{"formula": "(101) surface of α-cristobalite SiO2 with an areal chlorine density of 4.9 nm⁻²", "case": "reaction aniline → NHPh* + H* (by N-H scission, opening one of the surface's Si-O bonds), 1.63 nm² supercell, gas pressure 10 Pa", "xc": "transition-state theory on r²SCAN+rVV10", "remark": "this method missed its lab check on sticking probabilities; with estimated vibrations", "log10 of the frequency factor for reaction of the adsorbed molecule in s⁻¹ at 250 °C": 10.9, "log10 of the forward rate constant from the adsorbed state (s⁻¹) at 250 °C": -5.7}
{"formula": "bare Ru(0001) surface", "case": "reaction [C2H5O]* + HfCp(NMe2)3 → NMe2* + [C2H5O]Hf(C5H5)(NMe2)2 (HfCp(NMe2)3 = (cyclopentadienyl)tris(dimethylamido)hafnium) at a full inhibitor layer of ethanol (bound by EtOH → C2H5O* + ½ H2; 5.7 per nm²), 1.57 nm² supercell, gas pressure 10 Pa", "xc": "transition-state theory on r²SCAN+rVV10", "remark": "not checked against measurements; a lower path may exist; an inhibitor lifts off the surface, over an unknown barrier; from a constrained structure, not a true saddle; with estimated vibrations", "log10 of the frequency factor for reaction of the adsorbed molecule in s⁻¹ at 250 °C": 8.4, "log10 of the forward rate constant from the adsorbed state (s⁻¹) at 250 °C": -6.0}
{"formula": "bare Mo(110)", "case": "reaction Mo(NMe2)4 → Mo(NMe2)3* + NMe2* (Mo(NMe2)4 = tetrakis(dimethylamido)molybdenum) at a full inhibitor layer of butanethiol (bound by BuSH → C4H9S* + ½ H2; 5.9 per nm²), less one molecule per cell,, 1.54 nm² cell, gas at 10 Pa", "xc": "transition-state theory on r²SCAN+rVV10", "remark": "not checked against measurements; from a constrained structure, not a true saddle; its electronic state is in doubt; with estimated vibrations", "log10 of the frequency factor for reaction of the adsorbed molecule in s⁻¹ at 250 °C": 9.4, "log10 of the forward rate constant from the adsorbed state (s⁻¹) at 250 °C": -48.8}
{"formula": "a-Si3N4 surface bearing 4.3 NH2 groups and 4.3 NH groups per nm²", "case": "reaction RuO4 → RuO4* (in which the surface's Si-N bond parts) at a full inhibitor layer of benzotriazole (bound by benzotriazole + NH2* → C6H4N3* + NH3; 3.4 per nm²), 1.16 nm² supercell, gas pressure 10 Pa", "xc": "transition-state theory on r²SCAN+rVV10", "remark": "not checked against measurements; a structure isn't fully relaxed; from a constrained structure, not a true saddle; its edge-sharing tetrahedra may be unusually reactive; one patch of a glass that a learned potential made; the slab has a lower form; with estimated vibrations", "log10 of the frequency factor for reaction of the adsorbed molecule in s⁻¹ at 250 °C": 12.3, "log10 of the forward rate constant from the adsorbed state (s⁻¹) at 250 °C": -20.7}
{"formula": "bare W(110) surface", "case": "reaction Hf(OtBu)4 → C16H35HfO4* + H* (by C-H scission; Hf(OtBu)4 = tetrakis(tert-butoxo)hafnium) at a full inhibitor layer of butylphosphonic acid (bound by BuPO3H2 → PC4H10O3* + ½ H2; 5.4 per nm²), 1.48 nm² supercell, gas pressure 10 Pa", "xc": "transition-state theory on r²SCAN+rVV10", "remark": "not checked against measurements; a surface atom is drawn up, over an unknown barrier; from a constrained structure, not a true saddle; with estimated vibrations", "log10 of the frequency factor for reaction of the adsorbed molecule in s⁻¹ at 250 °C": 9.7, "log10 of the forward rate constant from the adsorbed state (s⁻¹) at 250 °C": -66.0}
{"formula": "a-Al2O3 with a surface OH coverage of 7.2 per nm²", "case": "reaction [C6H6N]* + Ru(tmm)(CO)3 → [C6H6N]Ru(tmm)(CO)2* + CO (Ru(tmm)(CO)3 = tricarbonyl(trimethylenemethane)ruthenium) at a full inhibitor layer of aniline (bound by aniline + OH* → C6H6N* + H2O; 4.5 per nm²), 1.11 nm² supercell, gas pressure 10 Pa", "xc": "transition-state theory on r²SCAN+rVV10", "remark": "not checked against measurements; from a constrained structure, not a true saddle; one patch of a glass that a learned potential made; the slab has a lower form; with estimated vibrations", "log10 of the frequency factor for reaction of the adsorbed molecule in s⁻¹ at 250 °C": 12.0, "log10 of the forward rate constant from the adsorbed state (s⁻¹) at 250 °C": -56.3}
{"formula": "a-HfO2 with a surface OH coverage of 6.7 per nm²", "case": "reaction MoO2Cl2 → MoO2Cl* + Cl* at a full inhibitor layer of butylphosphonic acid (bound by BuPO3H2 + OH* → PC4H10O3* + H2O; 3.3 per nm²), less one molecule per cell,, 1.19 nm² supercell, gas pressure 10 Pa", "xc": "transition-state theory on r²SCAN+rVV10", "remark": "not checked against measurements; one patch of a glass that a learned potential made; with estimated vibrations", "log10 of the frequency factor for reaction of the adsorbed molecule in s⁻¹ at 400 °C": 13.4, "log10 of the forward rate constant from the adsorbed state (s⁻¹) at 400 °C": 10.6}
{"formula": "bare Pt(111) surface", "case": "reaction HfCl4 → HfCl3* + Cl* at a full inhibitor layer of acetylacetone (enol) (bound by Hacac → C5H7O2* + ½ H2; 2.4 per nm²), 1.67 nm² supercell, gas pressure 10 Pa", "xc": "transition-state theory on r²SCAN+rVV10", "remark": "not checked against measurements; with estimated vibrations", "log10 of the frequency factor for reaction of the adsorbed molecule in s⁻¹ at 250 °C": 13.1, "log10 of the forward rate constant from the adsorbed state (s⁻¹) at 250 °C": 3.8}
{"formula": "Cu2O(100) with 5.6 bridging OH/nm² (model of native copper oxide)", "case": "reaction [C4H12NSi]* + Ru(tmm)(CO)3 → [C4H12NSi]Ru(tmm)(CO)2* + CO (Ru(tmm)(CO)3 = tricarbonyl(trimethylenemethane)ruthenium) at a full inhibitor layer of bis(dimethylamino)dimethylsilane (bound by SiMe2(NMe2)2 + H* → SiC4H12N* + C2H7N; 1.4 per nm²), less one molecule per cell,, 1.43 nm² supercell, gas pressure 10 Pa", "xc": "transition-state theory on r²SCAN+rVV10", "remark": "not checked against measurements; an unconfirmed saddle; with estimated vibrations", "log10 of the frequency factor for reaction of the adsorbed molecule in s⁻¹ at 250 °C": 13.0, "log10 of the forward rate constant from the adsorbed state (s⁻¹) at 250 °C": -8.6}
{"formula": "amorphous TiO2 with 4.1 OH per nm²", "case": "reaction O-H* + Ru(EtCp)2 → O-Ru(EtCp)* + EtCpH (Ru(EtCp)2 = bis(ethylcyclopentadienyl)ruthenium) at a full inhibitor layer of butanethiol (bound by BuSH + OH* → C4H9S* + H2O; 2.7 per nm²), 1.46 nm² cell, gas at 10 Pa", "xc": "transition-state theory on r²SCAN+rVV10", "remark": "not checked against measurements; an unconfirmed saddle; one patch of a glass that a learned potential made; with estimated vibrations", "log10 of the frequency factor for reaction of the adsorbed molecule in s⁻¹ at 250 °C": 12.7, "log10 of the forward rate constant from the adsorbed state (s⁻¹) at 250 °C": -10.3}
{"formula": "bare Cu(111) surface", "case": "reaction HfCp(NMe2)3 → Hf(C5H5)(NMe2)2* + NMe2* (HfCp(NMe2)3 = (cyclopentadienyl)tris(dimethylamido)hafnium) at a full inhibitor layer of acetylacetone (enol) (bound by Hacac → C5H7O2* + ½ H2; 2.7 per nm²), less one molecule per cell,, 1.48 nm² supercell, gas pressure 10 Pa", "xc": "transition-state theory on r²SCAN+rVV10", "remark": "not checked against measurements; an unconfirmed saddle; the inhibitors move aside, over an unknown barrier; with estimated vibrations", "log10 of the frequency factor for reaction of the adsorbed molecule in s⁻¹ at 250 °C": 9.8, "log10 of the forward rate constant from the adsorbed state (s⁻¹) at 250 °C": -1.3}
{"formula": "bare Co(0001) surface", "case": "reaction MoO2Cl2 → MoOCl2* + O* at a full inhibitor layer of acetylacetone (enol) (bound by Hacac → C5H7O2* + ½ H2; 2.7 per nm²), less one molecule per cell,, 1.47 nm² supercell, gas pressure 10 Pa", "xc": "transition-state theory on r²SCAN+rVV10", "remark": "not checked against measurements; from a constrained structure, not a true saddle; with estimated vibrations", "log10 of the frequency factor for reaction of the adsorbed molecule in s⁻¹ at 400 °C": 13.2, "log10 of the forward rate constant from the adsorbed state (s⁻¹) at 400 °C": 9.2}
{"formula": "Si(100)-(2×1):H with one H per dimer atom", "case": "reaction Si-H* + RuO4 → Si-(RuO4·H)*, 1.18 nm² supercell, gas pressure 10 Pa", "xc": "transition-state theory on r²SCAN+rVV10", "remark": "this method missed its lab check on sticking probabilities; a lower path may exist; a lower, reacted state exists; an electron probably moves on adsorption; with estimated vibrations", "log10 of the frequency factor for reaction of the adsorbed molecule in s⁻¹ at 250 °C": 11.6, "log10 of the forward rate constant from the adsorbed state (s⁻¹) at 250 °C": 9.7}
{"formula": "a-Ta2O5 with a surface OH coverage of 4.7 per nm²", "case": "reaction C5H13O2Si* + H2O → C5H14O3Si + H* at a full inhibitor layer of trimethoxy(propyl)silane (bound by Si(nPr)(OMe)3 + H* → SiC5H13O2* + CH4O; 1.6 per nm²), 1.27 nm² supercell, gas pressure 10 Pa", "xc": "transition-state theory on r²SCAN+rVV10", "remark": "this method missed its lab check on layers' densities and losses; one patch of a glass that a learned potential made; other bonds change too; the slab has a lower form; with estimated vibrations", "log10 of the frequency factor for reaction of the adsorbed molecule in s⁻¹ at 250 °C": 11.8, "log10 of the forward rate constant from the adsorbed state (s⁻¹) at 250 °C": -10.5}
{"formula": "disordered RuO2 layer on Ru(0001), with 3.8 OH per nm² (a model of ruthenium's native oxide)", "case": "reaction [C6H6N]* + Ru(tmm)(CO)3 → [C6H6N]Ru(tmm)(CO)2* + CO (Ru(tmm)(CO)3 = tricarbonyl(trimethylenemethane)ruthenium) at a full inhibitor layer of aniline (bound by aniline + OH* → C6H6N* + H2O; 3.8 per nm²), less one molecule per cell,, 1.57 nm² supercell, gas pressure 10 Pa", "xc": "transition-state theory on r²SCAN+rVV10", "remark": "not checked against measurements; a spectator ligand has slipped on or left its metal; from a constrained structure, not a true saddle; one patch of a glass that a learned potential made; the true top may be higher; with estimated vibrations", "log10 of the frequency factor for reaction of the adsorbed molecule in s⁻¹ at 250 °C": 12.4, "log10 of the forward rate constant from the adsorbed state (s⁻¹) at 250 °C": -14.1}
{"formula": "clean TiN (100) facet", "case": "reaction InCp → C5H4In* + H* (by C-H scission, with the H going to the surface's N; InCp = (cyclopentadienyl)indium), 1.16 nm² supercell, gas pressure 10 Pa", "xc": "transition-state theory on r²SCAN+rVV10", "remark": "this method missed its lab check on sticking probabilities; its electronic state is in doubt; with estimated vibrations", "log10 of the frequency factor for reaction of the adsorbed molecule in s⁻¹ at 250 °C": 12.4, "log10 of the forward rate constant from the adsorbed state (s⁻¹) at 250 °C": 2.1}